Calculated properties

full-Heusler SnPd₂Sc, neutral Pd vacancy, Pd-rich / r²SCAN / defect formation energy: 1.01 eV
fingerite (V₆Cu₁₁O₂₆), neutral vanadium vacancy, site 2i at 0.43 0.09 0.25, V-rich / r²SCAN / defect formation energy: 10.48 eV
Y₃C₄ in P4/mnc, no. 128, neutral Y vacancy, site 16i at 0.1 0.71 0.15, Y-rich / r²SCAN / defect formation energy: 3.73 eV
WSeS in P-3m1, no. 164, neutral W vacancy, W-rich / r2SCAN+rVV10 / defect formation energy: 5.87 eV
CrVO4-type VInO₄, neutral O vacancy, site 8f at 0 0.25 0.05, O-rich / r²SCAN / defect formation energy: 4.58 eV
tetragonal LaOF, neutral O vacancy, O-rich / r²SCAN / defect formation energy: 7.13 eV
Pd₂LaSi₂ in I4/mmm, no. 139, neutral La vacancy, La-rich / r²SCAN / defect formation energy: 4.89 eV
PtTm₂ in Pnma, no. 62, neutral Pt vacancy, Pt-rich / r²SCAN / defect formation energy: 4.25 eV
Sr₂NF in Fd-3m, no. 227, neutral N vacancy, N-rich / r²SCAN / defect formation energy: 2.92 eV
DyAgPb in P63mc, neutral Pb vacancy, Pb-rich / r²SCAN (remark: ends as Ag on Pb's site beside a vacancy of Ag) / defect formation energy: 2.03 eV
C8H12O4 in P-1, neutral O vacancy, site 2i at 0.49 0.78 0.25, O-rich / r2SCAN+rVV10 / defect formation energy: 2.08 eV
Zn₂Si₂As₃P in C2, no. 5, neutral As vacancy, site 4c at 0.25 0.76 0.26, As-rich / r²SCAN / defect formation energy: 3.17 eV
AgBaAs in P6₃/mmc, no. 194, neutral Ba vacancy, Ba-rich / r2SCAN+rVV10 / defect formation energy: 3.70 eV
AlNb₄C₃ in P6₃/mmc, no. 194, neutral Al vacancy, Al-rich / r²SCAN / defect formation energy: 2.18 eV
Zn₅Se₄S in R3m, no. 160, neutral S vacancy, S-rich / r²SCAN / defect formation energy: 3.99 eV
perovskite AlTi₃C, neutral C vacancy, C-rich / r²SCAN / defect formation energy: 2.40 eV
Mn₂CaGe₂ in I4/mmm, no. 139, neutral Mn vacancy, Mn-rich / r²SCAN / defect formation energy: 1.43 eV
α-SrGeO₃, neutral Ge vacancy, site 4e at 0 0.84 0.25, Ge-rich / r²SCAN / defect formation energy: 7.86 eV
V₂O₃ in Iba2, no. 45, neutral O vacancy, site 8c at 0.09 0.11 0.15, O-rich / r2SCAN+U / defect formation energy: 5.67 eV
Sr3GeO5 in I4cm, neutral O vacancy, site 8c at 0.14 0.64 0.89, O-rich / r²SCAN / defect formation energy: 4.01 eV
SnPdCa in Pnma, no. 62, neutral Sn vacancy, Sn-rich / r²SCAN / defect formation energy: 2.17 eV
Ir₃La₃O₁₁ in Pn-3, no. 201, neutral Ir vacancy, Ir-rich / r²SCAN / defect formation energy: 3.55 eV
C₁₂H₈CdN₈S₂ in P-1, no. 2, neutral S vacancy, S-rich / r2SCAN+rVV10 / defect formation energy: 1.22 eV
InAg₂Mg in Fm-3m, no. 225, neutral Ag vacancy, Ag-rich / r²SCAN / defect formation energy: 0.15 eV